Calculated properties

DFT-r2SCAN gives Ti-doped α-Ga2O3 (space group R-3c), 1.56% Ti on the Ga sublattice, 6.5×10²⁰ cm⁻³ (neutral-dopant supercell, cell held at the pristine r2SCAN lattice, point symmetry 1 at the site, spin-orbit coupling omitted) (remark: not checked against measurements; another form is close in energy, and other methods may prefer it; dopant states pin the Fermi level, so the carrier count is an estimate) a mean energy of the third-lowest majority-spin Ti d level in the conduction band (above the valence band edge) of 6.52 eV, a bottom of the third-lowest majority-spin Ti d level in the conduction band (above the valence band edge) of 6.49 eV, a top of the third-lowest majority-spin Ti d level in the conduction band (above the valence band edge) of 6.56 eV, a filling of the third-lowest majority-spin Ti d level in the conduction band of 0.0 % and a share on Ti of the third-lowest majority-spin Ti d level in the conduction band of 36 %.